Compound, Symmetry, Case, Method, Remark, Result
GaN (gallium mononitride), -, "defect pair of Li in an interstitial position and Mn substituting for Ga, most stable configuration of each charge state", DFT-HSE06, not checked against measurements, "Ω_rel at q = 0 8.2 Å^3; slope of the defect formation energy versus biaxial strain in the (001) plane (tensile positive) for charge state 0 -170 meV/%; rate of change of the formation energy with uniaxial-stress tensile strain along [100], q = 0, lowest value over orientations -62 meV/%; strain derivative of the defect formation energy for uniaxial stress along [100] (tensile strain positive), charge state 0, maximum over defect orientations -49 meV/%"
o-hafnium(IV) oxide, Pca2_1, "defect pair of H in an interstitial position and Ti substituting for Hf, most stable configuration of each charge state", DFT-r2SCAN, not checked against measurements, "Ω_rel for q = +1 with E_F at the valence-band maximum -3.0 Å^3; relaxation volume in charge state +1 with the Fermi level at the conduction band minimum -1.2 Å^3; gradient of formation energy against tensile biaxial strain, (001) plane, charge +1, p-type limit (E_F at VBM) 78 meV/%; formation energy change per unit tensile strain under [100] uniaxial stress, q = +1, E_F at the valence band maximum -1 meV/%"
4H-carborundum, P6_3mc, "defect pair of P substituting for C and Cl substituting for C, most stable configuration of each charge state", DD-r2SCAN, not checked against measurements, "Ω_rel at q = 0 26.0 Å^3; slope of the defect formation energy versus biaxial strain in the (001) plane (tensile positive) for charge state 0 -697 meV/%; rate of change of the formation energy with uniaxial-stress tensile strain along [100], q = 0, lowest value over orientations -300 meV/%; strain derivative of the defect formation energy for uniaxial stress along [100] (tensile strain positive), charge state 0, maximum over defect orientations -233 meV/%"
corundum (aluminum(III) oxide), -, "defect pair of Ge substituting for Al and Cl substituting for O, most stable configuration of each charge state", DFT-r2SCAN, not checked against measurements, "Ω_rel at q = 0 22.1 Å^3; slope of the defect formation energy versus biaxial strain in the (001) plane (tensile positive) for charge state 0 -636 meV/%; rate of change of the formation energy with uniaxial-stress tensile strain along [100], q = 0, lowest value over orientations -248 meV/%; strain derivative of the defect formation energy for uniaxial stress along [100] (tensile strain positive), charge state 0, maximum over defect orientations -193 meV/%"